First-principles data

AlFe₂Ge in Fm3̄m, #225; hybrid DFT (HSE06) (remark: doubtful: it includes the strain energy of another functional's geometry); ΔHf: 0.31 eV/atom
Au₆CaLi₂Mg₃ in Cmmm, #65; DFT (r2SCAN); ΔHf: -0.58 eV/atom
AgS₂Y in C2, #5; rSCAN (remark: doubtful: it includes the strain energy of another functional's geometry); ΔHf: -1.58 eV/atom
Al₂Mg₂Se₃Te₂ in P3̄m1, #164; DFT-LDA; ΔHf: -0.87 eV/atom
HfN₄TiZr₂ in Pmm2, #25; DFT (r2SCAN); ΔHf: -1.84 eV/atom
Ag₄GeSSe₅Si in Cm, #8; DFT-LDA (remark: doubtful: it includes the strain energy of another functional's geometry); ΔHf: -0.12 eV/atom
Li₃Se₂Te₂V in Cmm2, #35; hybrid DFT (HSE06); ΔHf: -0.92 eV/atom
MgSe₅Sn₄ in C2/m, #12; hybrid DFT (HSE06); ΔHf: -0.57 eV/atom
MoRu2Si in P4/mmm; DFT (r2SCAN); ΔHf: -0.38 eV/atom
ScLiSSe in R3m; DFT-LDA; ΔHf: -1.73 eV/atom
AlInN₄Sc₂ in C2/m, #12; optB88-vdW (remark: doubtful: it includes the strain energy of another functional's geometry); ΔHf: -1.51 eV/atom
HgMg₆S₆Se in R3m, #160; PET-OMat-S (machine-learned potential); ΔHf: -1.21 eV/atom
CuKS in Cmcm, #63; N12 (remark: doubtful: it includes the strain energy of another functional's geometry); ΔHf: -0.67 eV/atom
Mo₃Nb₃PtTa in Pmmm, #47; MACE-MPA-0 (machine-learned potential); ΔHf: -0.23 eV/atom
BaSrN2Cl in P-1; r²SCAN-L; ΔHf: -1.36 eV/atom
Cu₂HgSe₂SnTe₂ in Fmm2, #42; rSCAN (remark: doubtful: it includes the strain energy of another functional's geometry); ΔHf: -0.25 eV/atom
CoFeNi₄Pt₂ in C222, #21; DFT (r2SCAN); ΔHf: -0.16 eV/atom
Au₄HfY in P4/mmm, #123; mBEEF (remark: doubtful: it includes the strain energy of another functional's geometry); ΔHf: -0.84 eV/atom
ZrPt2SSe5 in P3m1; MS-B86bl (remark: doubtful: it includes the strain energy of another functional's geometry); ΔHf: -0.64 eV/atom
CuIr₂Zn₃ in Cmmm, #65; PET-OMAD-S (machine-learned potential); ΔHf: -0.19 eV/atom
AgMo₂Pt in Pmm2, #25; hybrid DFT (HSE06) (remark: doubtful: it includes the strain energy of another functional's geometry); ΔHf: 0.17 eV/atom
RhW₄ in I4/m, #87; MS-PBEl (remark: doubtful: it includes the strain energy of another functional's geometry); ΔHf: 0.15 eV/atom
BaMgO₆Pt₂ in Amm2, #38; DFT (PBEsol); ΔHf: -1.39 eV/atom
LiO₄RbSe in F4̄3m, #216; DFT (r2SCAN); ΔHf: -1.56 eV/atom